Formula & Symmetry & System & Theory & Remark & Result \\
\hline
zinc blende cadmium sulfide & F$\bar{4}$3m, no. 216 & carbon on the sulfur site (CS) & DD-RSH-CAM & - & full width at half maximum of the emission band at room temperature for hole capture at charge -1 0.41 eV \\
4H-silicon carbide & - & scandium on the carbon site (ScC), on the 2b site with 4 Si neighbours at a mean 1.88 Å & HSE06 & a lower state may be missing; a charge may not be stable; not checked against measurements & full width at half maximum of the emission band at room temperature for hole capture at charge -1 0.42 eV \\
monoclinic hafnium oxide & - & nickel interstitial ($\mathrm{Ni_{i}}$) & DD-RSH-CAM & a lower state may be missing; this method missed its lab check on levels & full width at half maximum of the emission band at room temperature for hole capture at charge +1 0.65 eV \\
ordered Mg$_{0.125}$Zn$_{0.875}$Se & F$\bar{4}$3m, no. 216 & zirconium on the magnesium site (ZrMg), an ordered alloy & HSE06 & - & full width at half maximum of the emission band at room temperature for hole capture at charge +1 0.30 eV \\